DFT results

formula & space group & case & method & remark & result \\
\hline
Ge4C & R3m & +3% biaxial strain in the (0001) plane, other dimensions held & optPBE-vdW & - & DOS within ~0.2 eV of E_F 0.111 states/eV per atom \\
B5N3PAs & Imm2 & - & TASK & - & calculated bandgap energy 0.89 eV \\
cadmium mercury zinc sulfide (CdHg3Zn2S6) & P3m1 & - & PBEsol+D3(BJ) & doubtful: it includes the strain energy of another functional's geometry & formation energy -0.49 eV per atom \\
Ta-Ru-Rh-Al compound TaRu3RhAl3 & Amm2 & - & BLYP & - & formation energy -0.78 eV per atom \\
barium magnesium selenide (BaMgSe2) & P4/mmm & - & WC & doubtful: it includes the strain energy of another functional's geometry & alloy formation enthalpy from the Fm-3m parent compounds MgSe and BaSe 293.1 meV per atom \\
scandium titanium boride (Sc2TiB6) & P6/mmm & - & DFT-HSE06 & - & calculated bandgap energy 0.00 eV \\
calcium bismuth zirconium oxide (CaBi2ZrO6) & R3 & at 4.5 GPa & DFT-r2SCAN & - & total (electronic + ionic) dielectric constant 38.3 \\
zinc aluminum telluride (Zn3Al2Te6) & R3 & - & DFT (LDA) & - & volume 28.2 A^3/atom \\